Relaxed structures from a DFT study of the reaction O-La(C5H5)2* + H2O → O-La(C5H5)(OH)* + CpH (co-reactant's ligand exchange; following O-H* + LaCp3 → O-La(C5H5)2* + CpH; the grafted La is bonded to two O and two OH of the surface) on α-cristobalite SiO2(101) with 4.9 single silanols per nm²

They can include metastable forms, forms that only their symmetry keeps from distorting, and reference structures, such as a clean host or a free molecule. Many lattices were held, and may come from another functional. Learned potentials proposed many of the starting structures, and made any amorphous part.

A slab (10 C, 25 H, 1 La, 64 O and 32 Si atoms), relaxed in r2SCAN+rVV10 with the first 40 atoms held:
132
Lattice="12.8567 0 0 -2.0524 12.6918 0 0 0 25" pbc="T T F"
H 7.08 2.814 6
H 3.353 5.987 6
H -0.375 9.16 6
H 8.755 12.333 6
H 1.73 0.184 6.474
H 10.859 3.357 6.474
H 7.132 6.53 6.474
H 3.405 9.703 6.474
O 5.86 1.102 7.332
O 2.133 4.275 7.332
O 11.262 7.448 7.332
O 7.535 10.621 7.332
Si 6.589 2.542 7.355
Si 2.862 5.715 7.355
Si -0.866 8.888 7.355
Si 8.264 12.061 7.355
Si 2.254 0.295 7.843
O 9.267 0.518 7.774
Si 11.383 3.467 7.843
O 5.539 3.691 7.774
Si 7.656 6.64 7.843
O 1.812 6.864 7.774
Si 3.929 9.813 7.843
O 10.941 10.037 7.774
O 0 2.816 7.898
O 9.129 5.989 7.898
O 5.402 9.162 7.898
O 1.675 12.335 7.898
Si 5.232 0.017 8.345
O 2.383 1.84 8.29
Si 1.505 3.19 8.345
O 11.512 5.013 8.29
Si 10.634 6.363 8.345
O 7.785 8.186 8.29
Si 6.907 9.536 8.345
O 4.058 11.358 8.29
O 7.806 2.577 8.414
O 4.078 5.75 8.414
O 0.351 8.923 8.414
O 9.481 12.096 8.414
Si 5.373 4.894 8.844
Si 1.653 8.065 8.849
Si 9.106 1.721 8.854
O 10.408 2.676 8.866
O 6.683 5.842 8.866
O 2.953 9.025 8.867
Si 10.778 11.238 8.85
O -0.771 12.187 8.868
O 5.298 0.637 9.834
O 1.534 3.804 9.839
O 10.662 6.962 9.844
O 6.919 10.192 9.821
O 5.11 4.329 10.325
O 1.47 7.482 10.343
O 10.556 10.656 10.342
O 8.921 1.148 10.356
O 0.078 2.131 11.244
O 5.54 8.445 11.201
O 1.745 11.698 11.222
Si 4.583 0.427 11.259
Si 0.891 3.539 11.298
O 9.242 5.304 11.328
Si 10.042 6.711 11.312
Si 6.279 9.882 11.263
O 3.599 1.649 11.559
O -0.121 4.754 11.642
O 9.019 7.923 11.634
O 5.202 11.032 11.655
Si 5.634 4.494 11.842
Si 9.393 1.325 11.896
O 7.105 3.827 11.931
Si 1.965 7.692 11.87
Si 11.057 10.843 11.869
O 10.867 0.725 12.138
O 3.442 7.09 12.103
O -0.325 10.202 12.051
O 2.073 9.266 12.238
O 5.815 6.047 12.268
Si 1.21 10.623 12.299
O -1.665 12.399 12.27
O 5.727 0.386 12.43
Si 12.419 1.095 12.383
O 9.452 2.872 12.351
O 2.021 3.506 12.448
Si 8.602 4.25 12.374
O 11.207 6.726 12.429
Si 4.994 7.432 12.354
O 7.448 9.921 12.378
Si 5.012 12.205 12.745
O 8.345 0.483 12.807
Si 3.372 2.675 12.826
O 4.609 3.745 12.821
Si -0.308 5.882 12.797
O 0.926 6.931 12.833
Si 8.763 9.056 12.76
O 10.033 10.058 12.846
O 1.444 11.355 13.748
O 8.65 4.963 13.836
O 5.202 8.159 13.803
O -0.236 1.761 13.855
H 6.994 2.512 13.906
H 0.675 1.804 14.179
O 3.267 1.877 14.187
H 6.107 8.136 14.151
O 8.394 8.357 14.184
O 4.679 11.566 14.223
H -0.651 4.283 14.318
O -0.428 5.218 14.263
H 4.759 10.605 14.306
H 8.792 7.498 14.37
H 1.078 10.935 14.54
H 8.259 4.451 14.56
C 6.795 2.413 14.963
H 5.176 3.909 15.301
La 4.722 0.553 15.392
H 8.175 0.773 15.583
C 5.822 3.137 15.695
C 7.389 1.47 15.84
H -0.514 11.785 16.007
H 1.461 9.946 16.301
C 0.388 11.892 16.599
C 1.429 10.943 16.733
C 5.802 2.627 17.008
C 6.772 1.599 17.097
C 2.76 0.311 17.411
H 2.155 1.2 17.535
C 2.39 11.469 17.627
H 5.168 2.977 17.812
H 7.01 1.024 17.983
H 3.292 10.968 17.958
C 3.987 0.04 18.057
H 4.484 0.684 18.77

A slab (10 C, 25 H, 1 La, 64 O and 32 Si atoms), relaxed in r2SCAN+rVV10 with the first 40 atoms held:
132
Lattice="12.8567 0 0 -2.0524 12.6918 0 0 0 25" pbc="T T F"
H 7.08 2.814 6
H 3.353 5.987 6
H -0.375 9.16 6
H 8.755 12.333 6
H 1.73 0.184 6.474
H 10.859 3.357 6.474
H 7.132 6.53 6.474
H 3.405 9.703 6.474
O 5.86 1.102 7.332
O 2.133 4.275 7.332
O 11.262 7.448 7.332
O 7.535 10.621 7.332
Si 6.589 2.542 7.355
Si 2.862 5.715 7.355
Si -0.866 8.888 7.355
Si 8.264 12.061 7.355
Si 2.254 0.295 7.843
O 9.267 0.518 7.774
Si 11.383 3.467 7.843
O 5.539 3.691 7.774
Si 7.656 6.64 7.843
O 1.812 6.864 7.774
Si 3.929 9.813 7.843
O 10.941 10.037 7.774
O 0 2.816 7.898
O 9.129 5.989 7.898
O 5.402 9.162 7.898
O 1.675 12.335 7.898
Si 5.232 0.017 8.345
O 2.383 1.84 8.29
Si 1.505 3.19 8.345
O 11.512 5.013 8.29
Si 10.634 6.363 8.345
O 7.785 8.186 8.29
Si 6.907 9.536 8.345
O 4.058 11.358 8.29
O 7.806 2.577 8.414
O 4.078 5.75 8.414
O 0.351 8.923 8.414
O 9.481 12.096 8.414
Si 5.373 4.894 8.846
Si 9.105 1.719 8.853
O 10.407 2.676 8.868
O 6.685 5.839 8.87
Si 1.653 8.069 8.856
O 2.96 9.016 8.864
Si 10.782 11.237 8.859
O -0.777 12.199 8.863
O 5.276 0.668 9.821
O 1.522 3.826 9.825
O 6.945 10.183 9.819
O 10.649 6.942 9.855
O 5.109 4.336 10.338
O 8.905 1.151 10.354
O 1.464 7.516 10.361
O 10.603 10.67 10.362
O 1.76 11.637 11.136
Si 4.58 0.356 11.243
O 0.022 2.18 11.244
O 5.589 8.415 11.204
Si 0.844 3.575 11.258
Si 10.03 6.725 11.327
Si 6.296 9.872 11.255
O 9.247 5.308 11.396
O 3.568 1.571 11.597
O -0.146 4.8 11.604
O 9.014 7.939 11.643
O 5.201 11.013 11.599
Si 9.374 1.301 11.897
Si 5.641 4.487 11.854
Si 1.969 7.752 11.887
Si -1.746 10.865 11.896
O 7.106 3.825 11.957
O 10.856 0.711 12.119
O 3.44 7.11 12.091
O -0.277 10.263 12.126
O 5.78 6.027 12.321
O 2.087 9.296 12.303
O -1.665 12.438 12.28
O 5.752 0.371 12.382
Si 12.399 1.109 12.372
O 9.442 2.847 12.37
O 2.011 3.555 12.378
Si 8.605 4.23 12.415
O 11.204 6.766 12.443
Si 4.989 7.438 12.359
O 7.457 9.945 12.376
Si 1.271 10.71 12.416
Si 3.338 2.709 12.717
Si 5.007 12.162 12.718
O 8.344 0.441 12.807
O 4.618 3.682 12.824
Si -0.307 5.92 12.761
O 0.941 6.936 12.842
Si 8.778 9.091 12.762
O 10.051 10.08 12.844
O 1.584 11.5 13.741
O -0.127 1.732 13.847
O 5.184 8.189 13.799
H 6.812 2.38 13.926
O 8.638 4.905 13.896
H 12.425 2.629 14.044
O -0.449 5.064 14.142
H 6.089 8.205 14.145
H 4.658 10.47 14.124
O 3.086 1.989 14.178
O 8.401 8.396 14.188
O 4.703 11.439 14.163
H 2.151 1.755 14.32
H 8.791 7.536 14.38
H 8.237 4.377 14.601
C 6.62 2.197 14.974
H -0.459 5.532 14.98
La 4.602 0.164 15.375
H 4.97 3.63 15.437
H 8.081 0.593 15.488
C 7.269 1.24 15.789
C 5.635 2.843 15.767
H -0.862 12.586 15.805
H 0.419 10.248 15.995
C -0.022 12.373 16.457
C 0.635 11.134 16.574
C 6.677 1.283 17.068
C 5.679 2.283 17.056
C 2.648 0.592 17.353
H 2.361 1.624 17.513
C 1.67 11.276 17.527
H 6.964 0.68 17.921
H 5.055 2.57 17.891
H 2.346 10.495 17.854
C 1.633 12.602 18.02
H 4.338 0.323 18.776

A slab (10 C, 25 H, 1 La, 64 O and 32 Si atoms), relaxed in r2SCAN+rVV10 with the first 40 atoms held:
132
Lattice="12.8567 0 0 -2.0524 12.6918 0 0 0 25" pbc="T T F"
H 7.08 2.814 6
H 3.353 5.987 6
H -0.375 9.16 6
H 8.755 12.333 6
H 1.73 0.184 6.474
H 10.859 3.357 6.474
H 7.132 6.53 6.474
H 3.405 9.703 6.474
O 5.86 1.102 7.332
O 2.133 4.275 7.332
O 11.262 7.448 7.332
O 7.535 10.621 7.332
Si 6.589 2.542 7.355
Si 2.862 5.715 7.355
Si -0.866 8.888 7.355
Si 8.264 12.061 7.355
Si 2.254 0.295 7.843
O 9.267 0.518 7.774
Si 11.383 3.467 7.843
O 5.539 3.691 7.774
Si 7.656 6.64 7.843
O 1.812 6.864 7.774
Si 3.929 9.813 7.843
O 10.941 10.037 7.774
O 0 2.816 7.898
O 9.129 5.989 7.898
O 5.402 9.162 7.898
O 1.675 12.335 7.898
Si 5.232 0.017 8.345
O 2.383 1.84 8.29
Si 1.505 3.19 8.345
O 11.512 5.013 8.29
Si 10.634 6.363 8.345
O 7.785 8.186 8.29
Si 6.907 9.536 8.345
O 4.058 11.358 8.29
O 7.806 2.577 8.414
O 4.078 5.75 8.414
O 0.351 8.923 8.414
O 9.481 12.096 8.414
Si 5.373 4.895 8.847
Si 9.105 1.72 8.854
O 10.407 2.676 8.868
O 6.685 5.839 8.871
Si 1.648 8.068 8.851
O 2.961 9.01 8.865
Si 10.784 11.238 8.856
O -0.777 12.202 8.862
O 5.287 0.668 9.821
O 1.534 3.83 9.822
O 6.957 10.147 9.837
O 10.647 6.946 9.852
O 5.112 4.348 10.346
O 1.411 7.508 10.345
O 8.913 1.154 10.358
O 10.616 10.668 10.356
O 1.819 11.594 11.123
Si 4.608 0.328 11.244
O 0.038 2.172 11.222
Si 0.861 3.565 11.255
Si 10.037 6.729 11.328
O 5.59 8.415 11.269
Si 6.341 9.852 11.294
O 9.255 5.31 11.395
O 3.574 1.522 11.607
O -0.129 4.781 11.617
O 5.255 11.008 11.624
O 9.021 7.937 11.657
Si 9.394 1.306 11.897
Si 5.637 4.472 11.866
Si 1.954 7.709 11.858
Si -1.714 10.869 11.882
O 7.113 3.831 11.957
O 3.42 7.026 11.965
O 10.877 0.715 12.113
O -0.246 10.258 12.098
Si 4.935 7.406 12.348
O 2.106 9.245 12.296
O -1.628 12.444 12.26
O 5.781 0.358 12.382
Si 12.424 1.105 12.358
O 9.455 2.853 12.371
O 2.029 3.526 12.373
Si 8.613 4.233 12.412
O 5.744 6.003 12.387
O 11.221 6.765 12.431
O 7.496 9.908 12.418
Si 1.307 10.672 12.398
Si 3.345 2.667 12.719
Si 5.043 12.161 12.729
O 8.37 0.453 12.819
O 4.631 3.635 12.825
Si -0.31 5.902 12.767
O 0.956 6.899 12.846
Si 8.842 9.079 12.803
O 10.084 10.108 12.837
O 1.621 11.465 13.722
O -0.097 1.731 13.831
O 5.048 8.199 13.776
H 6.808 2.387 13.949
O 8.638 4.911 13.894
H -0.41 2.623 14.033
H 4.752 10.473 14.145
O 3.085 1.954 14.182
O -0.485 5.056 14.15
O 4.735 11.443 14.176
H 2.148 1.728 14.319
H 8.572 7.438 14.284
O 8.697 8.392 14.262
H 8.247 4.375 14.599
H 4.997 7.686 14.587
H -0.833 5.507 14.923
C 6.615 2.192 14.995
La 4.625 0.123 15.364
H 8.103 0.611 15.503
H 4.931 3.583 15.461
C 7.279 1.242 15.806
C 5.614 2.811 15.789
H -0.823 12.454 15.809
H 0.507 10.143 15.957
C 0.711 11.025 16.548
C 0.025 12.251 16.454
C 6.679 1.26 17.082
C 5.662 2.241 17.073
C 2.678 0.469 17.361
H 2.368 1.491 17.54
C 1.747 11.175 17.497
H 2.44 10.405 17.815
H 6.973 0.654 17.929
H 5.026 2.505 17.907
C 1.684 12.492 18.011
H 4.383 0.217 18.77

A slab (10 C, 25 H, 1 La, 64 O and 32 Si atoms), relaxed in r2SCAN+rVV10 with the first 40 atoms held:
132
Lattice="12.8567 0 0 -2.0524 12.6918 0 0 0 25" pbc="T T F"
H 7.08 2.814 6
H 3.353 5.987 6
H -0.375 9.16 6
H 8.755 12.333 6
H 1.73 0.184 6.474
H 10.859 3.357 6.474
H 7.132 6.53 6.474
H 3.405 9.703 6.474
O 5.86 1.102 7.332
O 2.133 4.275 7.332
O 11.262 7.448 7.332
O 7.535 10.621 7.332
Si 6.589 2.542 7.355
Si 2.862 5.715 7.355
Si -0.866 8.888 7.355
Si 8.264 12.061 7.355
Si 2.254 0.294 7.843
O 9.266 0.518 7.774
Si 11.383 3.467 7.843
O 5.539 3.691 7.774
Si 7.656 6.64 7.843
O 1.812 6.864 7.774
Si 3.929 9.813 7.843
O 10.942 10.037 7.774
O 0 2.816 7.898
O 9.129 5.989 7.898
O 5.402 9.162 7.898
O 1.675 12.335 7.898
Si 5.232 0.017 8.345
O 2.383 1.84 8.29
Si 1.505 3.19 8.345
O 11.512 5.013 8.29
Si 10.634 6.363 8.345
O 7.785 8.186 8.29
Si 6.907 9.536 8.345
O 4.058 11.358 8.29
O 7.806 2.577 8.414
O 4.078 5.75 8.414
O 0.351 8.923 8.414
O 9.48 12.096 8.414
Si 5.373 4.895 8.843
Si 1.653 8.065 8.849
Si 9.106 1.72 8.854
O 10.408 2.675 8.867
O 6.683 5.843 8.866
O 2.953 9.025 8.867
Si 10.778 11.238 8.851
O -0.771 12.187 8.868
O 5.298 0.637 9.834
O 1.531 3.805 9.839
O 10.664 6.964 9.844
O 6.921 10.193 9.821
O 5.108 4.331 10.324
O 1.472 7.484 10.344
O 10.557 10.655 10.343
O 8.92 1.147 10.355
O 0.077 2.135 11.249
O 5.541 8.447 11.2
O 1.744 11.699 11.222
Si 4.584 0.427 11.259
Si 0.89 3.543 11.299
O 9.247 5.305 11.328
Si 10.044 6.714 11.311
Si 6.28 9.883 11.262
O 3.6 1.65 11.559
O -0.12 4.76 11.645
O 9.019 7.924 11.634
O 5.202 11.033 11.652
Si 5.636 4.497 11.839
Si 9.394 1.325 11.895
O 7.107 3.831 11.925
Si 1.967 7.696 11.871
Si 11.057 10.843 11.87
O 10.867 0.723 12.138
O 3.444 7.094 12.104
O -0.325 10.203 12.054
O 2.076 9.271 12.238
O 9.452 2.872 12.348
O 5.816 6.05 12.267
Si 1.21 10.626 12.3
O -1.665 12.4 12.268
O 5.727 0.384 12.431
Si 12.419 1.095 12.386
O 2.023 3.512 12.445
Si 8.604 4.251 12.371
O 11.208 6.73 12.428
Si 4.996 7.435 12.354
O 7.449 9.923 12.377
Si 5.014 12.203 12.744
O 8.346 0.484 12.806
Si 3.373 2.68 12.823
O 4.611 3.747 12.818
Si -0.306 5.889 12.799
O 0.928 6.937 12.835
Si 8.763 9.057 12.76
O 10.033 10.059 12.847
O 1.445 11.359 13.749
O 8.651 4.959 13.835
O 5.206 8.163 13.802
O -0.241 1.754 13.86
H 7 2.506 13.873
H 6.111 8.14 14.15
H 0.672 1.813 14.18
O 3.266 1.885 14.186
O 8.391 8.359 14.183
O 4.685 11.564 14.223
H 12.154 4.315 14.334
O -0.418 5.232 14.269
H 4.758 10.602 14.303
H 8.794 7.503 14.375
H 1.043 10.964 14.536
H 8.251 4.447 14.554
C 6.804 2.422 14.932
H 5.196 3.932 15.259
La 4.729 0.572 15.387
H 8.18 0.783 15.568
C 5.838 3.16 15.659
C 7.397 1.487 15.818
H -0.486 11.748 15.986
H 1.541 9.979 16.347
C 0.405 11.895 16.587
C 1.469 10.979 16.762
C 5.82 2.665 16.978
C 6.785 1.633 17.076
C 2.732 0.343 17.375
H 2.1 1.217 17.465
C 2.399 11.554 17.659
H 5.191 3.029 17.78
C 3.954 0.123 18.049
H 7.022 1.067 17.967
H 3.31 11.088 18.015
H 4.42 0.798 18.753

A slab (10 C, 27 H, 1 La, 65 O and 32 Si atoms), relaxed in r2SCAN+rVV10 with the first 40 atoms held:
135
Lattice="12.8567 0 0 -2.0524 12.6918 0 0 0 25" pbc="T T F"
H 7.08 2.814 6
H 3.353 5.987 6
H -0.375 9.16 6
H 8.755 12.333 6
H 1.73 0.184 6.474
H 10.859 3.357 6.474
H 7.132 6.53 6.474
H 3.405 9.703 6.474
O 5.86 1.102 7.332
O 2.133 4.275 7.332
O 11.262 7.448 7.332
O 7.535 10.621 7.332
Si 6.589 2.542 7.355
Si 2.862 5.715 7.355
Si -0.866 8.888 7.355
Si 8.264 12.061 7.355
Si 2.254 0.294 7.843
O 9.266 0.518 7.774
Si 11.383 3.467 7.843
O 5.539 3.691 7.774
Si 7.656 6.64 7.843
O 1.812 6.864 7.774
Si 3.929 9.813 7.843
O 10.942 10.037 7.774
O 0 2.816 7.898
O 9.129 5.989 7.898
O 5.402 9.162 7.898
O 1.675 12.335 7.898
Si 5.232 0.017 8.345
O 2.383 1.84 8.29
Si 1.505 3.19 8.345
O 11.512 5.013 8.29
Si 10.634 6.363 8.345
O 7.785 8.186 8.29
Si 6.907 9.536 8.345
O 4.058 11.358 8.29
O 7.806 2.577 8.414
O 4.078 5.75 8.414
O 0.351 8.923 8.414
O 9.48 12.096 8.414
Si 9.103 1.72 8.849
Si 5.376 4.895 8.846
O 10.407 2.674 8.867
O 6.684 5.845 8.865
Si 1.652 8.065 8.853
O 2.954 9.023 8.867
Si 10.777 11.239 8.855
O -0.771 12.187 8.867
O 5.302 0.629 9.829
O 1.548 3.784 9.848
O 10.659 6.967 9.843
O 6.921 10.201 9.817
O 8.879 1.148 10.342
O 5.144 4.337 10.335
O 1.468 7.499 10.356
O 10.555 10.678 10.355
O 5.53 8.478 11.206
Si 4.59 0.46 11.26
O 0.065 2.177 11.318
Si 0.926 3.554 11.321
O 9.254 5.313 11.348
Si 10.034 6.729 11.307
Si 6.275 9.911 11.261
O 1.721 11.748 11.276
O 3.635 1.719 11.503
O -0.056 4.807 11.627
O 9.007 7.933 11.631
O 5.209 11.068 11.65
Si 9.396 1.316 11.865
Si 5.656 4.522 11.855
Si 1.968 7.717 11.882
Si 11.052 10.867 11.886
O 10.861 0.677 12.027
O 7.125 3.851 11.986
O 3.444 7.113 12.108
O -0.33 10.228 12.056
O 9.493 2.866 12.314
O 5.834 6.083 12.257
O 2.063 9.291 12.254
Si 1.199 10.654 12.338
O -1.687 12.416 12.319
O 5.748 0.432 12.406
Si 12.379 1.102 12.406
Si 8.639 4.237 12.385
O 11.203 6.751 12.425
Si 4.996 7.459 12.357
O 7.448 9.945 12.373
O 2.047 3.513 12.479
Si 5.016 12.246 12.737
O 8.357 0.514 12.815
Si 3.419 2.683 12.816
O 4.622 3.794 12.835
Si -0.306 5.914 12.778
Si 8.755 9.072 12.755
O 0.938 6.944 12.859
O 10.031 10.058 12.852
O 5.195 8.179 13.81
O 1.414 11.339 13.81
O 12.506 1.681 13.916
O 8.754 4.907 13.874
H 6.793 2.556 13.998
O 3.401 1.822 14.134
H -0.311 2.634 14.052
O -0.507 5.154 14.204
H 6.097 8.173 14.161
O 8.376 8.367 14.176
O 4.691 11.63 14.219
H 8.738 7.489 14.343
H 4.739 10.674 14.347
H 8.3 4.412 14.573
H 11.474 5.222 14.598
H 1.299 10.772 14.596
C 6.657 2.416 15.062
H 2.462 1.833 15.545
H 4.957 3.78 15.517
La 4.743 0.397 15.567
H 8.177 0.859 15.57
H 3.357 9.505 15.775
C 7.362 1.498 15.884
C 5.677 3.051 15.861
H 0.732 9.941 16.196
O 2.523 1.482 16.469
C 2.937 10.244 16.45
H 1.713 0.995 16.64
C 1.556 10.498 16.636
C 6.809 1.562 17.176
C 5.762 2.513 17.162
C 3.653 11.056 17.35
H 4.73 11.091 17.454
C 1.426 11.472 17.651
H 7.136 0.99 18.034
H 5.138 2.789 18.003
H 0.497 11.848 18.059
C 2.719 11.815 18.093
H 2.951 12.521 18.88

A slab (10 C, 27 H, 1 La, 65 O and 32 Si atoms), relaxed in r2SCAN+rVV10 with the first 40 atoms held:
135
Lattice="12.8567 0 0 -2.0524 12.6918 0 0 0 25" pbc="T T F"
H 7.08 2.814 6
H 3.353 5.987 6
H -0.375 9.16 6
H 8.755 12.333 6
H 1.73 0.184 6.474
H 10.859 3.357 6.474
H 7.132 6.53 6.474
H 3.405 9.703 6.474
O 5.86 1.102 7.332
O 2.133 4.275 7.332
O 11.262 7.448 7.332
O 7.535 10.621 7.332
Si 6.589 2.542 7.355
Si 2.862 5.715 7.355
Si -0.866 8.888 7.355
Si 8.264 12.061 7.355
Si 2.254 0.294 7.843
O 9.266 0.518 7.774
Si 11.383 3.467 7.843
O 5.539 3.691 7.774
Si 7.656 6.64 7.843
O 1.812 6.864 7.774
Si 3.929 9.813 7.843
O 10.942 10.037 7.774
O 0 2.816 7.898
O 9.129 5.989 7.898
O 5.402 9.162 7.898
O 1.675 12.335 7.898
Si 5.232 0.017 8.345
O 2.383 1.84 8.29
Si 1.505 3.19 8.345
O 11.512 5.013 8.29
Si 10.634 6.363 8.345
O 7.785 8.186 8.29
Si 6.907 9.536 8.345
O 4.058 11.358 8.29
O 7.806 2.577 8.414
O 4.078 5.75 8.414
O 0.351 8.923 8.414
O 9.48 12.096 8.414
Si 5.373 4.894 8.846
Si 1.654 8.065 8.846
Si 9.107 1.721 8.856
O 10.408 2.677 8.865
O 6.682 5.844 8.864
O 2.951 9.027 8.865
Si 10.778 11.238 8.853
O -0.771 12.188 8.866
O 5.284 0.596 9.846
O 1.521 3.83 9.827
O 10.661 6.97 9.841
O 6.923 10.209 9.812
O 5.125 4.332 10.331
O 1.484 7.466 10.334
O 10.568 10.66 10.348
O 8.924 1.166 10.365
O 5.486 8.518 11.191
Si 6.257 9.939 11.25
Si 4.574 0.499 11.285
O 0.071 2.182 11.251
Si 0.879 3.592 11.289
O 9.215 5.352 11.338
Si 10.028 6.752 11.306
O 1.654 11.825 11.4
O 3.657 1.792 11.485
O -0.131 4.813 11.631
O 9.013 7.976 11.606
O 5.208 11.12 11.616
Si 5.637 4.54 11.848
Si 9.397 1.367 11.904
Si 1.961 7.728 11.856
Si 11.049 10.872 11.881
O 7.097 3.859 11.981
O 3.433 7.128 12.143
O -0.344 10.223 12.103
O 10.87 0.769 12.151
O 5.829 6.109 12.21
O 2.075 9.314 12.159
O -1.669 12.436 12.248
O 9.459 2.92 12.342
Si 4.992 7.48 12.341
O 5.734 0.461 12.437
Si 12.425 1.134 12.387
O 2.02 3.591 12.425
Si 8.601 4.289 12.389
O 11.188 6.772 12.43
O 7.419 9.954 12.372
Si 1.187 10.641 12.385
Si 8.742 9.095 12.744
Si 5.013 12.266 12.739
O 8.345 0.545 12.827
Si 3.373 2.757 12.787
Si -0.32 5.936 12.788
O 0.906 6.998 12.829
O 9.999 10.107 12.847
O 4.595 3.844 12.851
O 5.236 8.182 13.797
O -0.209 1.793 13.858
O 8.67 5.002 13.852
O 1.438 11.146 13.934
O 3.235 1.884 14.093
H 6.957 2.596 14.084
H 6.154 8.179 14.112
H 0.699 1.781 14.196
O 8.368 8.37 14.156
O 4.69 11.587 14.196
H -0.595 4.331 14.322
O -0.433 5.278 14.259
H 8.762 7.506 14.327
H 4.73 10.623 14.253
H 8.307 4.493 14.59
H 1.437 10.382 14.552
H 2.803 7.964 14.776
C 6.711 2.433 15.125
La 4.606 0.543 15.364
H 5.066 3.899 15.475
H 0.318 8.25 15.612
C 2.461 8.628 15.56
H 8.072 0.765 15.705
C 5.697 3.106 15.854
C 7.271 1.444 15.968
C 1.185 8.781 15.986
H 4.416 9.531 16.247
C 3.338 9.481 16.36
H 0.537 10.638 16.948
O 3.19 0.231 16.958
C 5.628 2.525 17.136
C 1.165 9.752 17.123
C 6.594 1.494 17.205
C 2.599 10.143 17.276
H 2.728 0.58 17.722
H 4.948 2.813 17.927
H 0.767 9.291 18.038
H 2.954 10.842 18.023
H 6.797 0.871 18.067

A slab (10 C, 27 H, 1 La, 65 O and 32 Si atoms), relaxed in r2SCAN+rVV10 with the first 40 atoms held:
135
Lattice="12.8567 0 0 -2.0524 12.6918 0 0 0 25" pbc="T T F"
H 7.08 2.814 6
H 3.353 5.987 6
H -0.375 9.16 6
H 8.755 12.333 6
H 1.73 0.184 6.474
H 10.859 3.357 6.474
H 7.132 6.53 6.474
H 3.405 9.703 6.474
O 5.86 1.102 7.332
O 2.133 4.275 7.332
O 11.262 7.448 7.332
O 7.535 10.621 7.332
Si 6.589 2.542 7.355
Si 2.862 5.715 7.355
Si -0.866 8.888 7.355
Si 8.264 12.061 7.355
Si 2.254 0.294 7.843
O 9.266 0.518 7.774
Si 11.383 3.467 7.843
O 5.539 3.691 7.774
Si 7.656 6.64 7.843
O 1.812 6.864 7.774
Si 3.929 9.813 7.843
O 10.942 10.037 7.774
O 0 2.816 7.898
O 9.129 5.989 7.898
O 5.402 9.162 7.898
O 1.675 12.335 7.898
Si 5.232 0.017 8.345
O 2.383 1.84 8.29
Si 1.505 3.19 8.345
O 11.512 5.013 8.29
Si 10.634 6.363 8.345
O 7.785 8.186 8.29
Si 6.907 9.536 8.345
O 4.058 11.358 8.29
O 7.806 2.577 8.414
O 4.078 5.75 8.414
O 0.351 8.923 8.414
O 9.48 12.096 8.414
Si 9.099 1.717 8.848
Si 5.377 4.896 8.842
O 10.407 2.669 8.869
O 6.684 5.846 8.865
Si 1.653 8.066 8.851
O 2.954 9.024 8.867
Si 10.778 11.239 8.856
O -0.77 12.187 8.866
O 5.302 0.642 9.832
O 10.673 6.971 9.842
O 6.935 10.201 9.814
O 1.522 3.774 9.854
O 8.838 1.125 10.325
O 5.145 4.334 10.329
O 1.48 7.492 10.352
O 10.573 10.661 10.352
O 5.576 8.433 11.176
O 1.774 11.692 11.223
Si 4.613 0.419 11.267
Si 0.928 3.532 11.342
O 9.332 5.266 11.329
Si 10.073 6.703 11.313
Si 6.301 9.875 11.253
O 0.127 2.13 11.379
O 3.635 1.64 11.596
O 5.208 11.005 11.648
O -0.071 4.767 11.676
O 9.022 7.882 11.658
Si 9.409 1.255 11.831
Si 5.706 4.504 11.832
O 10.874 0.607 11.901
O 7.176 3.841 11.921
Si 2.004 7.701 11.871
Si 11.072 10.847 11.883
O 3.482 7.094 12.084
O -0.304 10.208 12.055
O 9.509 2.801 12.291
O 5.869 6.057 12.265
Si 5.034 7.434 12.339
O 2.098 9.272 12.251
Si 1.229 10.629 12.306
O -1.664 12.39 12.321
O 5.764 0.373 12.431
Si 12.348 1.054 12.426
Si 8.693 4.193 12.354
O 11.246 6.742 12.426
O 7.471 9.912 12.365
O 2.105 3.555 12.451
Si 5.042 12.177 12.741
O 8.389 0.435 12.797
Si 3.443 2.705 12.829
O 4.696 3.749 12.819
Si -0.267 5.912 12.803
Si 8.778 9.042 12.761
O 10.06 10.02 12.844
O 0.989 6.926 12.855
O 1.467 11.376 13.749
O 8.804 4.856 13.842
O 5.237 8.172 13.784
O 12.195 1.612 13.91
H 7.063 2.489 13.857
H 6.14 8.152 14.136
O 3.361 1.962 14.229
O 8.382 8.369 14.192
O 4.706 11.532 14.217
O -0.385 5.273 14.295
H 4.778 10.569 14.288
H 8.819 7.544 14.43
H 0.042 2.05 14.474
H 8.386 4.337 14.546
H 11.673 4.766 14.479
H 1.028 11.02 14.535
C 6.894 2.388 14.919
H 1.945 2.58 15.059
H 0.95 3.78 15.118
H 5.306 3.905 15.307
La 4.809 0.556 15.398
O 1.065 2.861 15.401
H 8.276 0.735 15.496
C 5.95 3.122 15.681
C 7.5 1.434 15.775
H -0.535 12.118 15.947
H 1.248 10.1 16.325
C 0.354 12.142 16.566
C 1.299 11.103 16.739
C 6.915 1.562 17.048
C 5.958 2.605 16.99
C 2.809 0.539 17.372
H 2.282 1.481 17.458
C 2.287 11.553 17.647
H 5.35 2.958 17.812
H 7.168 0.979 17.924
C 3.992 0.167 18.049
H 3.13 10.975 18.007
H 4.531 0.772 18.764
